We ran DFT (PBE) on V_Ge[0] (site 2 of 2) in GeSi2N4 (Pm, no. 6) (28-atom cell, from the pure elements) (remark: doubtful: it includes the strain energy of another functional's geometry) and found that its formation energy is 8.22 eV.
When CuMg3O4 (Pm-3m, no. 221) is calculated with DFT-LDA, the density of states within about 0.4 eV of the Fermi level is 0.161 states/eV per atom.
When the (100) surface of ZrTiO4 (I-4m2) (3.9 Å film) is calculated with DFT-LDA, the ionization energy is 7.60 eV.
When the (11-20) surface of CdZnO2 (R3m) (5.0 Å film) is calculated with DFT (PBEsol), the computed band gap is 1.06 eV.
When a (100)-oriented surface of Al2CuCoRu2 (Cmmm, no. 65) (4.1 Å film) is calculated with WC (remark: doubtful: it includes the strain energy of another functional's geometry), the surface energy is 2.51 J/m2.
We ran SevenNet-l3i5 (machine-learned potential) on V_O[0] (site 2 of 3) in ordered Si0.75Ge0.25O2 (Cmmm, no. 65) (24-atom cell, from the pure elements) and found that its formation energy is 4.36 eV.
We ran DFT (PBE) on Ga_Zn in Zn3Hg3Se3Te2S (P31m, no. 157) (1 in 9) (remark: doubtful) and found that its substitution energy is 0.69 eV.
When V_As[0] (next to 3 Al and 1 Ga) in AlGaNAs (P3m1, no. 156) (32-atom cell) is calculated with DFT (PBEsol), the density of states within about 0.4 eV of the Fermi level is 0.163 states/eV per atom.
When ordered Sc0.5In0.5N (Pmn21, no. 31) is calculated with HSEsol, the computed widest gap near the Fermi level is 2.447 eV and the computed gap between filled and empty levels is 2.447 eV.
We ran DFT (PBE) on ordered Mg0.75Zn0.25S (P-43m, no. 215) and found that its static dielectric constant is 7.3.
When the (11-20) surface of MgHgTe2 (R3m) (4.6 Å film) is calculated with DFT (PBEsol), the computed smallest direct gap is 1.937 eV.
When a sheet of ZrMo3Se3Te5 (Pm) (2 layers) is calculated with PBE+D3(BJ), the mean distance to the nearest neighbour is 2.650 Å, the height between the outermost atoms is 23.91 Å and the mean spacing of the layers is 13.17 Å.
When TeSe (C2, no. 5) is calculated with DFT (PBEsol), the lattice constant a is 13.28 Å, the lattice constant b is 4.160 Å, the lattice constant c is 7.238 Å and the β of the conventional cell is 123.0 °.
When NaKH2S2 (Pm, no. 6) is calculated with r2SCAN meta-GGA, the mean electron effective mass is 0.39 m_e.
We ran r2SCAN+rVV10 on a sheet of WMoO6 (Pm) (1 layer) (remark: doubtful) and found that its ionization energy is 9.11 eV.
When a (10-10)-oriented surface of ordered In0.5Al0.5N (R-3m, no. 166) (5.4 Å film) is calculated with HSE06 hybrid DFT (remark: doubtful: the step to a band edge, which was taken from another method's bands, may not hold here), the work function is 4.34 eV.
When Ge_In (site 2 of 2) in GaAl2In3As3Sb3 (Cm, no. 8) (16.7% Ge) is calculated with r2SCAN meta-GGA (remark: doubtful), the density of states within about 0.4 eV of the Fermi level is 0.142 states/eV per atom.
When a (001)-oriented surface of B1 InN (16.3 Å film) is calculated with DFT (PBEsol) (remark: doubtful), the density of states within about 0.2 eV of the Fermi level is 0.057 states/eV per atom.
We ran DFT (PBEsol) on a (110)-oriented surface of HfTiCrN3 (I4mm, no. 107) (6.5 Å film) and found that its work function is 2.89 eV.
When Ga2In2As3Sb (R3m, no. 160) is calculated with DFT (PBE), the formation energy is -0.23 eV/atom.
When a (100)-oriented surface of CoMnB2 (Pmn21, no. 31) (9.1 Å film) is calculated with DFT (PBE), the surface energy is 2.96 J/m2.
We ran vdW-DF on a neutral W vacancy (next to 2 Ge and 8 Si) in W3Ge2Si4 (Fmm2) (27-atom cell) and found that its density of states within about 0.4 eV of the Fermi level is 0.192 states/eV per atom.
We ran DFT (PBE) on Ti3Pb2BaO9 (P3m1, no. 156) and found that its hole mass (harmonic mean over directions) is 1.712 m_e and its highest zone-centre vibration of the computed cell is 766.2 cm⁻¹.
When a (0001)-oriented surface of β-Si3N4 (P63/m, no. 176) (5.9 Å film) is calculated with DFT (PBE), the electron affinity is 3.93 eV. Measurements on Si3N4 (amorphous) find an electron affinity of 2.1 eV.